{"formula": "amorphous SiCN:H with a hydrogen content of 39 at.% (simulation cell Si36N22C28H54)", "case": "reaction Si-H + HBr → Si-Br + H2 of one molecule with one Si-H bond, at one 1.5 Å bond picked as typical, with the attacked Si bonded to 1 H, 1 N and 2 C, and the leaving H to 1 Si, before the molecule comes", "xc": "r2SCAN+rVV10", "remark": "the glass is a bond-switching model", "Bader charge on Si at the site of attack [e]": 2.77, "Bader charge on the leaving H atom [e]": -0.67}